DFT results

When C$_{18}$H$_{16}$O$_3$ [P-1, No. 2] is calculated with r2SCAN+rVV10, the electron effective mass is 11.00 m0.